Ca2N (R-3m), wavelength: 1550, thickness: 10 / DFT (PBEsol) / contrast of the reflectance between polarisations at 1550 nm: 71 points